Simulation summary

| compound | symmetry | method | enthalpy of mixing ΔH_mix from the Pmn21 end members NbMoCo₂Si₂ and HfMoCo₂Si₂ [meV atom⁻¹] |
|---|---|---|---|
| HfNbMo₂Co₄Si₄ | Pm | DFT (LDA) | -0.843 |